Computed values

Compound	Space group	System	Functional	Remark	Debye characteristic temperature from elastic data [K]
Al2 Nb1 Ti1	P4/mmm	superlattice with 3/3 periodicity	HSE06	doubtful	529.0